First-principles data

| Formula | System | Functional | Remark | Formation energy (against CH4(g) and H2(g)) [eV] |
|---|---|---|---|---|
| CH2CHCCH2 adsorbed on the Ru(10-15) surface | - | rev-vdW-DF2 | this method missed its lab check | 2.52 |
| flake-C10 adsorbed on Rh(211) | flake-C10: two fused rings of six bare carbon atoms | RPBE//rev-vdW-DF2 | the same calculation in rev-vdW-DF2 missed its lab check | 19.58 |